{"compound": "2H-tungsten disulphide", "space_group": "P6_3/mmc, #194", "system": "N_{S}-V_{S} complex, 2H polytype, at the measured lattice, charge +1, C3v symmetry, local vibrational mode: the 2nd highest of 2", "method": "DFT (r2SCAN)", "Δω_harm (¹⁴N → ¹⁵N at the defect N) [cm^-1]": -12.2}
{"compound": "zinc-blende SiGe", "space_group": "F-43m, #216", "system": "F_{i}-O_{i} complex, an ordered alloy, charge +1, Cs symmetry, local vibrational mode: the 5th highest of 5, in a phonon gap", "method": "DFT (r2SCAN)", "remark": "its lab check passed, but had no case like this", "Δω_harm (¹⁶O → ¹⁸O at the defect O) [cm^-1]": -4.2, "isotopic shift Δν in the harmonic approximation (³⁰Si relative to ²⁸Si at a site 1.61 Å from the O of the defect) [cm^-1]": -2.1}
{"compound": "4H-silicon carbide", "space_group": "P6_3mc, #186", "system": "Si_{C}-Si_{C} complex, 4H polytype, charge 0, Cs symmetry, local vibrational mode: the 4th highest of 5, in a phonon gap", "method": "DFT (r2SCAN)", "remark": "its lab check passed, but had no case like this", "harmonic vibrational frequency shift on substituting ³⁰Si for the defect's ²⁸Si [cm^-1]": -2.5}
{"compound": "GaP (gallium(III) phosphide)", "system": "V_{P}-H_{i} complex, charge 0, C2v symmetry, local vibrational mode: the 2nd highest of 3, a bend or wag of H across its bonds to Ga and Ga", "method": "DFT (r2SCAN)", "remark": "the cell may be too small; may depend on the cell's size and k-points", "harmonic frequency shift on replacing the defect's hydrogen with deuterium [cm^-1]": -222.3, "ν(H)/ν(D) (harmonic, H → D at the defect)": 1.406}
{"compound": "GaN (gallium(III) nitride)", "system": "B_{Ga}-Be_{i} complex, charge 0, C1 but nearly Cs symmetry, local vibrational mode: the highest of 13, mainly a stretch of N-B", "method": "DFT (r2SCAN)", "harmonic vibrational frequency shift on substituting ¹⁰B for the defect's ¹¹B [cm^-1]": 34.5, "change in harmonic vibrational frequency upon ¹⁵N labeling of one ¹⁴N located 1.43 Å from the B of the defect [cm^-1]": -13.8}
{"compound": "Ge (germanium)", "system": "Al_{Ge}-H_{i} complex, at the measured lattice, charge 0, Cs symmetry, local vibrational mode: the highest of 5, an asymmetric Ge-H-Al stretch", "method": "DFT (r2SCAN)", "remark": "the cell may be too small; rough, as the stretch pulls hard on its neighbours", "harmonic frequency shift on replacing the defect's hydrogen with deuterium [cm^-1]": -611.8, "ν(H)/ν(D) (harmonic, H → D at the defect)": 1.408}
{"compound": "bixbyite indium(III) oxide", "system": "N_{O}-Ti_{In} complex, charge +3, C1 symmetry, local vibrational mode: the 2nd highest of 2 found about its light atoms, mainly a stretch of Ti-N", "method": "DFT (r2SCAN)", "remark": "its lab check passed, but had no case like this; may lie within the host's longitudinal optical band", "Δω_harm (¹⁴N → ¹⁵N at the defect N) [cm^-1]": -2.6, "harmonic LVM isotope shift, ⁴⁶Ti substituted for ⁴⁸Ti at one Ti 1.98 Å from the defect's N [cm^-1]": 1.8}
{"compound": "HfZrO4 (HZO)", "space_group": "Pc, #7", "system": "Si_{Hf}-W_{Hf} complex, polar orthorhombic phase, Hf and Zr in alternate (001) planes, charge +2, C1 symmetry, local vibrational mode: the 2nd highest of 3 found about its light atoms, mainly a stretch of O-Si", "method": "DFT (r2SCAN)", "remark": "its lab check passed, but had no case like this", "harmonic vibrational frequency shift on substituting ³⁰Si for the defect's ²⁸Si [cm^-1]": -6.7, "harmonic isotopic shift on replacing ¹⁶O with ¹⁸O at a site 1.65 Å from the defect's Si [cm^-1]": -28.0}
{"compound": "zinc-blende boron arsenide", "system": "C_{As}-V_{B} complex, charge -1, C3v symmetry, local vibrational mode: the 5th highest of 5, 2-fold degenerate, in a phonon gap", "method": "DFT (r2SCAN)", "remark": "its lab check passed, but had no case like this; the ground state's spin is unsure; another spin is lower in r2SCAN", "harmonic isotope shift ν(¹³C) − ν(¹²C) for substitution of the defect C atom [cm^-1]": -5.2}
{"compound": "AlAs (aluminum arsenide)", "system": "C_{As}-Si_{Al} complex, charge 0, C3v symmetry, local vibrational mode: the 2nd highest of 5 found about its light atoms, 2-fold degenerate", "method": "DFT (r2SCAN)", "remark": "further local modes may be missing", "harmonic vibrational frequency shift on substituting ³⁰Si for the defect's ²⁸Si [cm^-1]": -0.5, "harmonic isotope shift ν(¹³C) − ν(¹²C) for substitution of the defect C atom [cm^-1]": -18.3}
{"compound": "monoclinic hafnia", "system": "C_{O}-Y_{Hf} complex, charge +2, at a 3-fold site of O, C1 symmetry, local vibrational mode: the 2nd highest of 2, mainly a stretch of O-C", "method": "DFT (r2SCAN)", "remark": "its lab check passed, but had no case like this", "harmonic isotope shift ν(¹³C) − ν(¹²C) for substitution of the defect C atom [cm^-1]": -21.5, "harmonic isotopic shift on replacing ¹⁶O with ¹⁸O at a site 1.43 Å from the defect's C [cm^-1]": -14.2}
{"compound": "sapphire (aluminum oxide)", "system": "Hf_{Al}-O_{i} complex, charge -1, C1 symmetry, local vibrational mode: the highest of 3", "method": "DFT (r2SCAN)", "remark": "its lab check passed, but had no case like this", "Δω_harm (¹⁶O → ¹⁸O at the defect O) [cm^-1]": -17.1}
{"compound": "2H-tungsten diselenide", "space_group": "P6_3/mmc, #194", "system": "Re_{W}-H_{i} complex, 2H polytype, at the measured lattice, charge +1, C2v symmetry, local vibrational mode: the highest of 3", "method": "DFT (r2SCAN)", "harmonic frequency shift on replacing the defect's hydrogen with deuterium [cm^-1]": -416.4, "ν(H)/ν(D) (harmonic, H → D at the defect)": 1.411}
{"compound": "monoclinic zirconium dioxide", "system": "C_{O}-Ca_{Zr} complex, charge +4, at a 3-fold site of O, C1 symmetry, local vibrational mode: the 2nd highest of 4", "method": "DFT (r2SCAN)", "remark": "its lab check passed, but had no case like this", "harmonic isotope shift ν(¹³C) − ν(¹²C) for substitution of the defect C atom [cm^-1]": -40.8}
{"compound": "AlN (aluminum nitride)", "system": "C_{N}-H_{i} complex, charge +4, C1 symmetry, local vibrational mode: the 4th highest of 4, mainly a stretch of N-C", "method": "DFT (r2SCAN)", "remark": "the structure may be metastable in r2SCAN; may lie within the host's longitudinal optical band", "harmonic isotope shift ν(¹³C) − ν(¹²C) for substitution of the defect C atom [cm^-1]": -17.0, "change in harmonic vibrational frequency upon ¹⁵N labeling of one ¹⁴N located 1.50 Å from the C of the defect [cm^-1]": -10.3}
{"compound": "zinc-blende GaAs", "space_group": "F-43m", "system": "Mg on Ga's site next to interstitial Li, charge 0, C2v symmetry, local vibrational mode: the 4th highest of 6", "method": "DFT (r2SCAN)", "harmonic isotope shift for ⁷Li → ⁶Li substitution at the defect Li site [cm^-1]": 0.5, "²⁴Mg → ²⁶Mg isotope shift of the harmonic frequency (defect Mg atom substituted) [cm^-1]": -10.1}